First-principles data

model 2 of the SiO2/Si(110) interface, Si atom (bonded to 3 O at 1.61 to 1.65 Å and 1 Si at 2.35 Å; 1.1 Å into the amorphous SiO2 from the interface) in a stack by DFT-HSE06 (remark: one small model of the interface) => intrinsic-atomic-orbital (IAO) charge of Si (ground state) 1.47 e
SiO2/4H-SiC stack with (0001) and (000-1) interfaces, Si atom (bonded to 3 O at 1.62 to 1.69 Å and 1 C at 1.85 Å; 2.6 Å from the defect's centre; 0.9 Å into the amorphous SiO2 from the interface at the C face (000-1) of 4H-SiC) at an O vacancy (charge +2; 1.7 Å into the amorphous SiO2 from the interface at the C face (000-1) of 4H-SiC) in a stack by DFT-HSE06 (remark: one small model of the interface) => intrinsic-atomic-orbital (IAO) charge of Si (ground state) 1.61 e